Simulation summary

formula	symmetry	method	net spin moment [μB/atom]
Ni₂Pt₃Co₂	#107	DFT-r2SCAN	0.9